Simulation summary

With r²SCAN+rVV10, we obtain for pristine rutile TiO₂(110) after adsorption of 0.9 HBr/nm² (1.15 nm² supercell) (remark: sensitive to the slab's thickness) a mean QTAIM (Bader) atomic charge of added H bonded to 1 O of 0.61 e and an average H-O distance for added H with 1 bonded O neighbors of 0.973 angstrom.
With r²SCAN+rVV10, we obtain for Si(110), with one H on each top Si atom, after adsorbing 1.6 HF per nm² (1.25 nm² cell) (remark: a rebuilt layer, which a real surface needn't reach) a mean QTAIM (Bader) atomic charge of added H bonded to 1 Si of -0.66 e and an average H-Si distance for added H with 1 bonded Si neighbors of 1.483 angstrom.
With r²SCAN+rVV10, we obtain for rearranged F-containing amorphous Al₂O₃ after adsorption of 0.9 HF/nm² (1.11 nm² supercell) (remark: a rebuilt layer, which a real surface needn't reach; one patch of a glass that a learned potential made) a mean QTAIM (Bader) atomic charge of added H bonded to 1 O of 0.66 e and an average H-O distance for added H with 1 bonded O neighbors of 0.981 angstrom.
With r²SCAN+rVV10, we obtain for originally adsorbate-free amorphous HfO₂ following oxygen-to-fluorine exchange (10.0 O removed per nm², 2 F added per O removed) (1.20 nm² supercell) (remark: a rebuilt layer, which a real surface needn't reach; one patch of a glass that a learned potential made; the slab may be too thin) a mean QTAIM (Bader) atomic charge of added F bonded to 2 Hf of -0.75 e and an average F-Hf distance for added F with 2 bonded Hf neighbors of 2.113 angstrom.
With r²SCAN+rVV10, we obtain for OH-terminated α-quartz SiO₂(0001) (9.7 geminal OH per nm²) after uptake of 1.4 HF per nm² (1.44 nm² supercell) a mean QTAIM (Bader) atomic charge of added H bonded to 1 O of 0.59 e and an average H-O distance for added H with 1 bonded O neighbors of 0.961 angstrom.
Calculations on a rearranged configuration of a-Si₃N₄ with surface NH₂ and NH after HCl adsorption at 0.9 molecules/nm² (1.16 nm² supercell) with r²SCAN+rVV10 (remark: a rebuilt layer, which a real surface needn't reach; one patch of a glass that a learned potential made) yield a mean QTAIM (Bader) atomic charge of added Cl bonded to 1 Si of -0.81 e and an average Cl-Si distance for added Cl with 1 bonded Si neighbors of 2.085 angstrom.
Calculations on initially bare Pd(111), after adsorbing 11.4 H per nm² (0.79 nm² cell) with r²SCAN+rVV10 (remark: r2SCAN+rVV10's magnetism here may be an artefact) yield an average Bader charge of added H at an fcc hollow site, bonded to 3 Pd of -0.09 e and a mean bond length d_H–Pd of an fcc-site H adatom bonded to 3 Pd of 1.793 angstrom.
With r²SCAN+rVV10, we obtain for initially bare CoSi2(111), ending in a Si-Co-Si trilayer, after adsorbing 0.9 F per nm² (1.10 nm² supercell) a mean QTAIM (Bader) atomic charge of added F bonded to 1 Si of -0.88 e and an average F-Si distance for added F with 1 bonded Si neighbors of 1.607 angstrom.
With r²SCAN+rVV10, we obtain for AlN (101̄0) surface, bare before adsorption, with 6.5 × 10¹⁴ F atoms/cm² adsorbed (0.93 nm² supercell) (remark: a rebuilt layer, which a real surface needn't reach) a mean QTAIM (Bader) atomic charge of added F bonded to 1 Al of -0.89 e and an average F-Al distance for added F with 1 bonded Al neighbors of 1.672 angstrom.